DFT results

scission of TiH* into Ti* and H* on a TiN(100) surface exposing both N and Ti was studied in optB88-vdW//rev-vdW-DF2 (remark: the same calculation in rev-vdW-DF2 missed its lab check), where its activation energy from the adsorbed reactant equals 1.06 eV.
Ni(C2H4)Cl(ads) → NiCl(ads) + C2H4(ads) on mixed-terminated (Al/Ni) NiAl(110) was studied in rev-vdW-DF2 (remark: this method missed its lab check; only an estimate, as no saddle converged), where its activation energy from the adsorbed reactant equals 0.96 eV.
Within r2SCAN+rVV10//rev-vdW-DF2, oxygen atom transfer from adsorbed RuO(Me-amd) to the Ru(0001) surface leaving adsorbed Ru(Me-amd) (Me-amd: N,N'-dimethylacetamidinate) (remark: the same calculation in rev-vdW-DF2 missed its lab check) is found to have an activation energy from the adsorbed reactant of 0.54 eV.
the bond scission of adsorbed CH3CH2I that gives CH2CH2I* and H* on rhodium (111) was studied in r2SCAN+rVV10//rev-vdW-DF2 (remark: the same calculation in rev-vdW-DF2 missed its lab check; the slab's lower magnetic state isn't used; a reactant or product has no intact minimum; further bonds break past the saddle), where its activation energy from the adsorbed reactant equals 0.21 eV and its Ea,app (from the gas-phase reactant) equals -1.36 eV.
Within optB88-vdW//rev-vdW-DF2, the dissociation of adsorbed Hf(HN(CH3)2)(NH) into adsorbed Hf(NH) and adsorbed HN(CH3)2 on Hf/N-terminated HfN(100) (remark: the same calculation in rev-vdW-DF2 missed its lab check; the program warned about an electronic state) is found to have an activation energy from the adsorbed reactant of 0.82 eV.
Within r2SCAN+rVV10//rev-vdW-DF2, the reaction Mo((CH3)3CN)2Cl2* → Mo(CH3C(CH2)(CH3)N)((CH3)3CN)Cl2* + H* on Mo(110) precovered with 6.8 N per nm² (slab cell with a surface area of 1.75 nm²) (remark: the same calculation in rev-vdW-DF2 missed its lab check on clean surfaces' barriers; the surface itself rearranges; the layer rearranges into a higher form than its reference, and a lower one may exist; it may split as it lands) is found to have an activation energy from the adsorbed reactant of 1.16 eV.
Within r2SCAN+rVV10//rev-vdW-DF2, the reaction CH2NH* → CH2* + NH* on Si-terminated PtSi(011) (axes b < a < c) (remark: the same calculation in rev-vdW-DF2 missed its lab check) is found to have an activation energy from the adsorbed reactant of 1.68 eV and an Ea,app (from the gas-phase reactant) of -0.67 eV.
Within RPBE//rev-vdW-DF2, the surface reaction cyclo[CCH2CH2CHCH(O)CH2CH2CH](ads) → cyclo[CCCH2CH2CH(O)CHCH2CH2](ads) + H(ads) on Ir(211) is found to have an activation energy from the adsorbed reactant of 0.35 eV.
Within RPBE//rev-vdW-DF2, the reaction cyclo[CH(Si)CHCHCHCH]* → (Cp)* + Si* on Si-terminated TaSi2(10-12) is found to have an activation energy from the adsorbed reactant of 0.90 eV.
the reaction W(N(CH3)2)* → W* + N(CH3)2* on Si-terminated tetragonal WSi2(112) was studied in RPBE//rev-vdW-DF2 (remark: the saddle has no imaginary mode on a rigid slab; the barrier may be too low, as DFT didn't follow the whole path), where its activation energy from the adsorbed reactant equals 1.57 eV.
dissociation of adsorbed CH3O into HCHO* and H* on Si-terminated C54 TiSi2(111) was studied in rev-vdW-DF2 (remark: this method missed its lab check), where its activation energy from the adsorbed reactant equals 1.35 eV.
Within optB88-vdW//rev-vdW-DF2, the surface reaction SiH2Cl(a) → SiH2(a) + Cl(a) on the Si termination of HfSi(210) (unit cell axes b < c < a) (remark: the same calculation in rev-vdW-DF2 missed its lab check) is found to have an activation energy from the adsorbed reactant of 0.02 eV.
Within rev-vdW-DF2, the decomposition of adsorbed BHN(C(CH3)(NCH3))(CH3) to adsorbed N,N'-dimethylacetamidinate and adsorbed BH over Cu(111) (Me-amd: N,N'-dimethylacetamidinate) (remark: this method missed its lab check) is found to have an activation energy from the adsorbed reactant of 1.13 eV.
SiN(C(CH3)(NCH3))(CH3)* + Cl* formation from SiClN(C(CH3)(NCH3))(CH3)* on (110)-oriented, Ru/Si-terminated RuSi in its CsCl-type phase was studied in r2SCAN+rVV10//rev-vdW-DF2 (remark: the same calculation in rev-vdW-DF2 missed its lab check; the surface itself rearranges), where its activation energy from the adsorbed reactant equals 1.08 eV.
Within r2SCAN+rVV10//rev-vdW-DF2, CH3C(N)NC(ads) → CH3CN(ads) + CN(ads) on mixed-terminated (Al/Co) CoAl(110) (remark: the same calculation in rev-vdW-DF2 missed its lab check; the energy of spin polarization is rev-vdW-DF2's; the program warned about an electronic state; the slab's lower magnetic state isn't used) is found to have an activation energy from the adsorbed reactant of 0.77 eV.
the elementary step CH3C(O)CHC(CH2)O* → CH3C(O)CHCCH2* + O* at the Al/Ir-terminated (110) surface of IrAl was studied in optB88-vdW//rev-vdW-DF2 (remark: the same calculation in rev-vdW-DF2 missed its lab check), where its activation energy from the adsorbed reactant equals 0.97 eV.
the elementary step CoCl2* → CoCl* + Cl* at the Co/Si-terminated (110) surface of CoSi2 was studied in RPBE//rev-vdW-DF2 (remark: it probably has a faster way to split), where its activation energy from the adsorbed reactant equals 0.34 eV and its Ea,app (from the gas-phase reactant) equals -1.93 eV.
Within rev-vdW-DF2, the reaction Mo(NH)Cl3* → MoCl3* + NH* on Mo/N-terminated β-Mo2N(001) (remark: this method missed its lab check; the program warned about an electronic state; a much lower path may exist) is found to have an activation energy from the adsorbed reactant of 1.34 eV.
Within optB88-vdW//rev-vdW-DF2, the decomposition of CHNH2* to NH2* + CH* on the Si-terminated (10-11) facet of hexagonal-phase MoSi2 (remark: the same calculation in rev-vdW-DF2 missed its lab check) is found to have an activation energy from the adsorbed reactant of 0.63 eV.
the reaction cyclo[CH2CH2CH2CH2CHCH]* → cyclo[CH2CH2CH2CHCHCH]* + H* on Si-terminated Mo5Si3(110) was studied in optB88-vdW//rev-vdW-DF2 (remark: the same calculation in rev-vdW-DF2 missed its lab check), where its activation energy from the adsorbed reactant equals 0.83 eV and its Ea,app (from the gas-phase reactant) equals -0.61 eV.
Within optB88-vdW//rev-vdW-DF2, the cleavage of surface-bound BO into adsorbed B and O atoms on the Al-terminated (110) facet of γ-TiAl (remark: the same calculation in rev-vdW-DF2 missed its lab check) is found to have an activation energy from the adsorbed reactant of 0.88 eV.
Ti(CH3CH(CH2)CH3)Cl3(ad) → TiCl3(ad) + CH3CH(CH2)CH3(ad) on Al3Ti(110) (Al-terminated) was studied in RPBE//rev-vdW-DF2, where its activation energy from the adsorbed reactant equals 0.46 eV.
Within rev-vdW-DF2, CH3N(CH2)CH2CH2N(CH3)CH3 loss from surface-bound Ni(CH3N(CH2)CH2CH2N(CH3)CH3), with both fragments remaining adsorbed, on Ni/Si-terminated NiSi(111) (remark: this method missed its lab check; the surface itself rearranges) is found to have an activation energy from the adsorbed reactant of 0.84 eV.
Within r2SCAN+rVV10//rev-vdW-DF2, the bond scission of adsorbed CHCHO that gives C2H2* and O* on tungsten (110) (remark: the same calculation in rev-vdW-DF2 missed its lab check) is found to have an activation energy from the adsorbed reactant of 0.20 eV.